First-principles data

With SCAN, we obtain for Ba6SnS8 [Fm-3m] a theoretical lowest direct bandgap of 1.298 eV. Calculations on MgPb3O4 [P-43m] with MACE-MPA-0 (machine-learned potential) yield a softest optical mode frequency at q = 0 (negative if unstable) of -66.73 cm⁻¹. As measured, CaO (Fm-3m) has a band gap of 6.9 eV (rocksalt). With DSH, we obtain for rock-salt CaO [Fm-3m] a theoretical band-gap energy of 6.9 eV. Calculations on Co2PdSn4 [R-3m, #166] with r2SCAN-L yield a theoretical band-gap energy of 0.0 eV. With DFT-PBEsol, we obtain for Ta2NbGe2 [P4/mbm, #127] a ρ_calc of 12.21 g/cm³, a mean NN distance of 2.612 Å, a cell parameter a of 6.807 Å, a lattice parameter c of 3.522 Å and a ⟨d⟩ from the Ge site to its 9 NNs of 2.659 Å. Calculations on Rb2NaRhI6 [P-3m1, #164] with DFT-r2SCAN yield a mean clamped-ion dielectric constant of 3.681 and a directionally averaged long-wavelength refractive index of 1.919. With r2SCAN+rVV10, we obtain for CaCo2O6 [P-31m, #162] (+2.25% axial strain in the [11-20] direction) a net magnetization of 0.4 μB/atom. With DFT-HSE06, we obtain for Ta2Sn [I4/mmm, #139] a D(E) averaged from about 0.2 eV below to about 0.2 eV above EF of 0.319 states/eV per atom and an average Fermi velocity of 6.393 10⁵ m/s. Calculations on MgCu2Al3 [P4/mmm] with DFT-r2SCAN yield a resistivity ρ at 300 K of 7 μΩ cm. With SG4, we obtain for Zn5STe4 [I-4] a volume of 26 Å3/atom. Calculations on Sr2BiSbO6 [R-3] with DFT-PBEsol yield a bulk modulus B0 of 125 GPa. With DFT-PBEsol, we obtain for Zn4TeSe3 [P-43m, #215] a volume of 24 Å3/atom. Calculations on SrMgZn2Ge2 [P-3m1] with r2SCAN+rVV10 yield a D(E) averaged from about 0.2 eV below to about 0.2 eV above EF of 0.122 states/eV per atom. Calculations on Bi4SeTe5 [R-3m, #166] (+0.8% axial strain in the [1-100] direction) with GFN1-xTB (tight binding) (remark: without LO-TO splitting) yield an ω_max(Γ) of 212 cm⁻¹. With DFT-r2SCAN, we obtain for PdIn2 [P4/mmm, #123] a (ρλ)_ab of 11.28 10⁻¹⁶ Ω m² and a ρλ product along [001] of 10.00 10⁻¹⁶ Ω m². With DFT-r2SCAN, we obtain for NiRh4Al5 [P4/m, #83] a volume of 13 Å3/atom. With DFT-HSE06, we obtain for Na2Rh [Fm-3m] (remark: doubtful: the run may have ended in a false, metastable or unconverged electronic or spin state) a formation energy from the elements of 0.7 eV/atom. Calculations on LaSbO4 (lanthanum orthoantimonate) [Cmmm, #65] with PET-OMAD-S (machine-learned potential) yield a softest optical mode frequency at q = 0 (negative if unstable) of 57.13 cm⁻¹. In the lab, MgWO4 (wolframite, P2/c) shows a highest zone-centre phonon of 916.8 cm⁻¹ (highest Raman-active mode (Ag); infrared modes not listed, Raman spectroscopy). With DFT-PBEsol, we obtain for MgWO4 (magnesium tungstate) [Cmcm, #63] (remark: without LO-TO splitting) an ω_max(Γ) of 977 cm⁻¹. With MS0, we obtain for K4SeSO6 [P3m1, #156] (-3% biaxial strain in (0001), no Poisson relaxation) a strain-induced change in total energy of 10.94 meV/atom and a mean biaxial stress (tension positive) of -2.956 GPa. With r2SCANh, we obtain for ScAlN2 [P-4m2, #115] (external pressure of 4 GPa) a theoretical lowest direct bandgap of 4.120 eV. With evGW@r2SCAN, we obtain for NaSrP [R-3m, #166] a theoretical lowest direct bandgap of 1.847 eV. Calculations on HfNi4Cu [F-43m, #216] (in the TaNi4Cu lattice) with DFT-PBEsol yield a resistivity ρ at 300 K of 13 μΩ cm. Calculations on Ra2YMoO6 [Fm-3m, #225] with DFT (LDA) yield a D(E) averaged from about 0.2 eV below to about 0.2 eV above EF of 0.357 states/eV per atom.